DFT results

When Ba2YNbO6 (C2/m, no. 12) is calculated with r2SCAN meta-GGA, the electron density of states mass is 3.8 m_e, the effective density of conduction states at 300 K is 1.9e+20 per cm³, the distance to the next conduction band is 0.00 eV, the hole mass is 2.7 m_e, the hole density of states mass is 10 m_e and the effective density of valence states at 300 K is 8.5e+20 per cm³.

When ordered Cs0.5Rb1.5OsO4 (P-3m1, no. 164) is calculated with r2SCAN meta-GGA, the electron density of states mass is 12 m_e, the effective density of conduction states at 300 K is 1e+21 per cm³, the distance to the next conduction band of its spin is 0.00 eV, the hole mass is 21 m_e, the hole density of states mass is 18 m_e and the effective density of valence states at 300 K is 1.9e+21 per cm³.

When SrCeP2 (R-3m, no. 166) is calculated with r²SCAN+rVV10, the electron density of states mass is 21 m_e, the effective density of conduction states at 300 K is 2.3e+21 per cm³, the distance to the next conduction band is 0.06 eV, the hole mass is 1.3 m_e, the hole density of states mass is 2.2 m_e and the effective density of valence states at 300 K is 8.1e+19 per cm³.

When Rb2PtCl4F2 (I4/mmm, no. 139) is calculated with r²SCAN+rVV10, the electron density of states mass is 2.1 m_e, the effective density of conduction states at 300 K is 7.5e+19 per cm³, the distance to the next conduction band is 1.00 eV, the hole mass is 2.9 m_e, the hole density of states mass is 6.5 m_e and the effective density of valence states at 300 K is 4.1e+20 per cm³.

When C12H13ClN2O (Pmn2_1, no. 31) is calculated with r²SCAN+rVV10, the electron density of states mass is 9.5 m_e, the effective density of conduction states at 300 K is 7.3e+20 per cm³, the distance to the next conduction band is 0.00 eV, the hole mass is 3.4 m_e, the hole density of states mass is 7.6 m_e and the effective density of valence states at 300 K is 5.2e+20 per cm³.

When NaBa2PuO6 (Fm-3m, no. 225) is calculated with r2SCAN meta-GGA, the electron density of states mass is 24 m_e, the effective density of conduction states at 300 K is 2.9e+21 per cm³, the distance to the next conduction band of its spin is 0.00 eV, the hole mass is 11 m_e, the hole density of states mass is 18 m_e and the effective density of valence states at 300 K is 1.9e+21 per cm³.

We ran r²SCAN+rVV10 on NaCaAs (F-43m, no. 216) and found that its electron density of states mass is 1.3 m_e, its effective density of conduction states at 300 K is 3.6e+19 per cm³, its distance to the next conduction band is 1.80 eV, its hole mass is 3.4 m_e, its hole density of states mass is 23 m_e and its effective density of valence states at 300 K is 2.7e+21 per cm³.

When CdSO4·H2O (P21/c) is calculated with r2SCAN meta-GGA, the electron density of states mass is 0.52 m_e, the effective density of conduction states at 300 K is 9.5e+18 per cm³, the distance to the next conduction band is 1.74 eV, the hole mass is 2.9 m_e, the hole density of states mass is 2.7 m_e and the effective density of valence states at 300 K is 1.1e+20 per cm³.

We ran r2SCAN meta-GGA on Na2CuPd2O6 (C2/m) and found that its electron density of states mass is 3.1 m_e, its effective density of conduction states at 300 K is 1.3e+20 per cm³, its distance to the next conduction band of its spin is 0.05 eV, its hole mass is 24 m_e, its hole density of states mass is 17 m_e and its effective density of valence states at 300 K is 1.7e+21 per cm³.

We ran r²SCAN+rVV10 on Ag3TaSe3S (R3m) and found that its electron density of states mass is 0.93 m_e, its effective density of conduction states at 300 K is 2.3e+19 per cm³, its distance to the next conduction band is 0.34 eV, its hole mass is 0.86 m_e, its hole density of states mass is 0.91 m_e and its effective density of valence states at 300 K is 2.2e+19 per cm³.

We ran r2SCAN meta-GGA on SrEu(OH)2Br2 (Cm, no. 8) and found that its electron density of states mass is 0.23 m_e, its effective density of conduction states at 300 K is 2.8e+18 per cm³, its distance to the next conduction band of its spin is 1.22 eV, its distance to the conduction bottom of the other spin is 0.23 eV, its hole density of states mass is 32 m_e and its effective density of valence states at 300 K is 4.6e+21 per cm³.

When chalcopyrite AgAlS2 is calculated with r2SCAN meta-GGA, the electron density of states mass is 0.25 m_e, the effective density of conduction states at 300 K is 3.1e+18 per cm³, the distance to the next conduction band is 0.65 eV, the hole mass is 2.2 m_e, the hole density of states mass is 6.3 m_e and the effective density of valence states at 300 K is 4e+20 per cm³.

We ran r²SCAN+rVV10 on ICl2 (P1) and found that its electron density of states mass is 1.6 m_e, its effective density of conduction states at 300 K is 5.1e+19 per cm³, its distance to the next conduction band is 0.46 eV, its hole mass is 4.7 m_e, its hole density of states mass is 8.9 m_e and its effective density of valence states at 300 K is 6.6e+20 per cm³.

We ran r²SCAN+rVV10 on AgAlBr4 (P-42c, no. 112) and found that its electron density of states mass is 0.34 m_e, its effective density of conduction states at 300 K is 5e+18 per cm³, its distance to the next conduction band is 1.49 eV, its hole mass is 2.0 m_e, its hole density of states mass is 1.7 m_e and its effective density of valence states at 300 K is 5.8e+19 per cm³.

When C12H18N8O6 (P-1, no. 2) is calculated with r²SCAN+rVV10, the electron density of states mass is 9.3 m_e, the effective density of conduction states at 300 K is 7.2e+20 per cm³, the distance to the next conduction band is 0.00 eV, the hole mass is 7.8 m_e, the hole density of states mass is 9.6 m_e and the effective density of valence states at 300 K is 7.4e+20 per cm³.

We ran r²SCAN+U on Li3CoGa3O8 (R-3m, no. 166) and found that its electron density of states mass is 7.4 m_e, its effective density of conduction states at 300 K is 5.1e+20 per cm³, its distance to the next conduction band of its spin is 0.01 eV, its hole mass is 2.2 m_e, its hole density of states mass is 3.0 m_e and its effective density of valence states at 300 K is 1.3e+20 per cm³.

When MgAl2O4 (Imma, no. 74) is calculated with r2SCAN meta-GGA, the electron density of states mass is 0.39 m_e, the effective density of conduction states at 300 K is 6.2e+18 per cm³, the distance to the next conduction band is 1.98 eV, the hole mass is 1.9 m_e, the hole density of states mass is 5.0 m_e and the effective density of valence states at 300 K is 2.8e+20 per cm³.

When RaFe2S3 (Amm2) is calculated with r2SCAN meta-GGA, the electron density of states mass is 16 m_e, the effective density of conduction states at 300 K is 1.6e+21 per cm³, the distance to the next conduction band of its spin is 0.00 eV, the hole mass is 12 m_e, the hole density of states mass is 11 m_e and the effective density of valence states at 300 K is 8.9e+20 per cm³.

When GeIrTe (P2_1, no. 4) is calculated with r2SCAN meta-GGA, the electron density of states mass is 2.0 m_e, the effective density of conduction states at 300 K is 7.2e+19 per cm³, the distance to the next conduction band is 0.12 eV, the hole mass is 0.49 m_e, the hole density of states mass is 1.6 m_e and the effective density of valence states at 300 K is 5.2e+19 per cm³.

We ran r²SCAN+rVV10 on K3Ho3PaS8 (R-3m) and found that its electron density of states mass is 0.78 m_e, its effective density of conduction states at 300 K is 1.7e+19 per cm³, its distance to the next conduction band of its spin is 0.12 eV, its hole density of states mass is 17 m_e, its effective density of valence states at 300 K is 1.7e+21 per cm³ and its distance to the next valence band of its spin is 2.26 eV.

We ran r²SCAN+rVV10 on C14H18F4I2N2S2 (P-1, no. 2) and found that its electron density of states mass is 3.1 m_e, its effective density of conduction states at 300 K is 1.4e+20 per cm³, its distance to the next conduction band is 0.11 eV, its hole mass is 14 m_e, its hole density of states mass is 11 m_e and its effective density of valence states at 300 K is 9.7e+20 per cm³.

When Cs2Cu2MgBr6 (C2/m) is calculated with r²SCAN+rVV10, the electron density of states mass is 0.29 m_e, the effective density of conduction states at 300 K is 3.8e+18 per cm³, the distance to the next conduction band is 1.96 eV, the hole mass is 4.2 m_e, the hole density of states mass is 12 m_e and the effective density of valence states at 300 K is 1e+21 per cm³.

We ran r2SCAN meta-GGA on Sr3AlN3 (P63/m) and found that its electron density of states mass is 0.25 m_e, its effective density of conduction states at 300 K is 3.2e+18 per cm³, its distance to the next conduction band is 1.60 eV, its hole mass is 2.4 m_e, its hole density of states mass is 4.8 m_e and its effective density of valence states at 300 K is 2.6e+20 per cm³.

We ran r2SCAN meta-GGA on Fr2PdC2 (P-3m1, no. 164) and found that its electron density of states mass is 0.98 m_e, its effective density of conduction states at 300 K is 2.4e+19 per cm³, its distance to the next conduction band is 0.00 eV, its hole mass is 0.77 m_e, its hole density of states mass is 5.5 m_e and its effective density of valence states at 300 K is 3.3e+20 per cm³.